DFT results

HSE06 run on ZnGaAlGeN4 (space group I-4, No. 82) finished: atomic volume = 11.1 Å³/atom
r²SCAN run on Mg4PdCu (space group I422, No. 97) finished: density = 4.05 g/cm^3, E_hull (compound itself excluded from the hull) = 8 meV atom⁻¹, crystal binding energy relative to isolated atoms = 2.78 eV atom⁻¹, density of states at the Fermi level = 0.41 per eV per atom